formula & symmetry & case & method & remark & lowest value of q among the stable charge states [e] \\
\hline
monoclinic WO₃ & P2₁/c, No. 14 & Pd-for-W substitution (Pd(W)) & HSE06 & a further charge may be stable & -3 \\